Au3Cu (No. 221) by r²SCAN => electric field gradient V_zz at Au -5.63 ×10²¹ V/m², Au-site field-gradient asymmetry parameter 0.00, magnitude of e²qQ/h at the Au site 74.5 MHz, max. NQR freq. (Au) 37.2 MHz
Au3Pt2La (No. 191) by r²SCAN => electric field gradient V_zz at Pt -16.7 ×10²¹ V/m², Pt-site field-gradient asymmetry parameter 0.00
AuBaF6 (No. 12) by r²SCAN => electric field gradient V_zz at Au -10.9 ×10²¹ V/m², Au-site field-gradient asymmetry parameter 0.00
Pt2Ni4Co3 (No. 12) by r²SCAN => electric field gradient V_zz at Pt 1.85 ×10²¹ V/m², Pt-site field-gradient asymmetry parameter 0.33
PtV3Ta2 (No. 194) by r²SCAN => electric field gradient V_zz at Pt -7.33 ×10²¹ V/m², Pt-site field-gradient asymmetry parameter 0.00
OsO4 (No. 15) by r2SCAN+rVV10 => electric field gradient V_zz at Os 0.57 ×10²¹ V/m², Os-site field-gradient asymmetry parameter 0.04, magnitude of e²qQ/h at the Os site 11.9 MHz, max. NQR freq. (Os) 5.97 MHz
PbAuPr (No. 194) by r²SCAN => electric field gradient V_zz at Au 21.6 ×10²¹ V/m², Au-site field-gradient asymmetry parameter 0.00, magnitude of e²qQ/h at the Au site 286 MHz, max. NQR freq. (Au) 143 MHz
AuSc (No. 11) by r²SCAN => electric field gradient V_zz at Au 24.5 ×10²¹ V/m², Au-site field-gradient asymmetry parameter 0.02
AlGa2Ca8 (No. 12) by r²SCAN => electric field gradient V_zz at Ga -3.74 ×10²¹ V/m², Ga-site field-gradient asymmetry parameter 0.69, magnitude of e²qQ/h at the Ga site 15.5 MHz, max. NQR freq. (Ga) 8.33 MHz, electric field gradient V_zz at Al 1.07 ×10²¹ V/m², Al-site field-gradient asymmetry parameter 0.37
PdIrNi2 (No. 166) by r²SCAN => electric field gradient V_zz at Ir 8.49 ×10²¹ V/m², Ir-site field-gradient asymmetry parameter 0.00
HgLaGe (No. 12) by r²SCAN => electric field gradient V_zz at Hg 10.1 ×10²¹ V/m², Hg-site field-gradient asymmetry parameter 0.70
Al4PtYGe2 (No. 166) by r²SCAN => electric field gradient V_zz at Pt -2.58 ×10²¹ V/m², Pt-site field-gradient asymmetry parameter 0.00
AlAuS2 (No. 49) by r2SCAN+rVV10 => electric field gradient V_zz at Au -44.2 ×10²¹ V/m², Au-site field-gradient asymmetry parameter 0.36, magnitude of e²qQ/h at the Au site 585 MHz, max. NQR freq. (Au) 299 MHz
Ir4Cu3CaO12 (No. 204) by r²SCAN => electric field gradient V_zz at Ir 8.97 ×10²¹ V/m²
Sn3Ir2RhMg3 (No. 189) by r²SCAN => electric field gradient V_zz at Ir 10.0 ×10²¹ V/m², Ir-site field-gradient asymmetry parameter 0.00, magnitude of e²qQ/h at the Ir site 198 MHz, max. NQR freq. (Ir) 99.1 MHz
IrAgBaF6 (No. 149) by r²SCAN => electric field gradient V_zz at Ir -2.06 ×10²¹ V/m², Ir-site field-gradient asymmetry parameter 0.00, magnitude of e²qQ/h at the Ir site 40.6 MHz, max. NQR freq. (Ir) 20.3 MHz
AlPtMgBa (No. 160) by r²SCAN => electric field gradient V_zz at Pt 15.6 ×10²¹ V/m², Pt-site field-gradient asymmetry parameter 0.00
Ir2La6C (No. 14) by r²SCAN => electric field gradient V_zz at Ir 28.3 ×10²¹ V/m², Ir-site field-gradient asymmetry parameter 0.14, magnitude of e²qQ/h at the Ir site 558 MHz, max. NQR freq. (Ir) 280 MHz
PdMgCa2Ba (No. 123) by r²SCAN => electric field gradient V_zz at Ba 0.80 ×10²¹ V/m², Ba-site field-gradient asymmetry parameter 0.00, magnitude of e²qQ/h at the Ba site 4.57 MHz, max. NQR freq. (Ba) 2.28 MHz, electric field gradient V_zz at Ca -4.72 ×10²¹ V/m², Ca-site field-gradient asymmetry parameter 0.01
Ir5VSc2B2 (No. 127) by r²SCAN => electric field gradient V_zz at B -0.29 ×10²¹ V/m², magnitude of e²qQ/h at the B site 0.282 MHz, max. NQR freq. (B) 0.152 MHz
Cs4IrO4 (C2/m) by r²SCAN => electric field gradient V_zz at Ir 53.0 ×10²¹ V/m², Ir-site field-gradient asymmetry parameter 0.00, magnitude of e²qQ/h at the Ir site 1045 MHz, max. NQR freq. (Ir) 523 MHz
NiPd8Pt2 (C2/m) by r²SCAN => electric field gradient V_zz at Ni 2.23 ×10²¹ V/m², Ni-site field-gradient asymmetry parameter 0.12, magnitude of e²qQ/h at the Ni site 8.75 MHz, max. NQR freq. (Ni) 4.39 MHz, electric field gradient V_zz at Pt -2.98 ×10²¹ V/m², Pt-site field-gradient asymmetry parameter 0.24
InPtMgCa (No. 36) by r²SCAN => electric field gradient V_zz at Pt 21.4 ×10²¹ V/m², Pt-site field-gradient asymmetry parameter 0.65
Ag2Au (C2/m) by r²SCAN => electric field gradient V_zz at Au 5.61 ×10²¹ V/m², Au-site field-gradient asymmetry parameter 0.85, magnitude of e²qQ/h at the Au site 74.2 MHz, max. NQR freq. (Au) 41.4 MHz
Zn3AuPd4 (No. 123) by r²SCAN => electric field gradient V_zz at Au -9.69 ×10²¹ V/m², Au-site field-gradient asymmetry parameter 0.00
Au2Pd6Hf (No. 136) by r²SCAN => electric field gradient V_zz at Hf 1.40 ×10²¹ V/m², Hf-site field-gradient asymmetry parameter 0.02, magnitude of e²qQ/h at the Hf site 114 MHz, max. NQR freq. (Hf) 24.5 MHz, electric field gradient V_zz at Au -10.4 ×10²¹ V/m², Au-site field-gradient asymmetry parameter 0.01
AuSbSe (No. 7) by r2SCAN+rVV10 => electric field gradient V_zz at Au 25.8 ×10²¹ V/m², Au-site field-gradient asymmetry parameter 0.34, magnitude of e²qQ/h at the Au site 341 MHz, max. NQR freq. (Au) 174 MHz
HgBiTeI (No. 156) by r2SCAN+rVV10 => electric field gradient V_zz at Hg -4.45 ×10²¹ V/m², Hg-site field-gradient asymmetry parameter 0.00
Sr2LaAu (P4mm) by r²SCAN => electric field gradient V_zz at La 0.97 ×10²¹ V/m², magnitude of e²qQ/h at the La site 4.84 MHz, max. NQR freq. (La) 1.04 MHz, electric field gradient V_zz at Au -3.50 ×10²¹ V/m², Au-site field-gradient asymmetry parameter 0.00
AuCoZr4 (No. 124) by r²SCAN => electric field gradient V_zz at Au -1.89 ×10²¹ V/m², Au-site field-gradient asymmetry parameter 0.00, magnitude of e²qQ/h at the Au site 25.1 MHz, max. NQR freq. (Au) 12.5 MHz
AuHgRbSe2 (No. 13) by r2SCAN+rVV10 => electric field gradient V_zz at Hg 15.8 ×10²¹ V/m², Hg-site field-gradient asymmetry parameter 0.82
OsLiNaBr6 (No. 163) by r2SCAN+rVV10 => electric field gradient V_zz at Os 35.4 ×10²¹ V/m², Os-site field-gradient asymmetry parameter 0.07, magnitude of e²qQ/h at the Os site 737 MHz, max. NQR freq. (Os) 369 MHz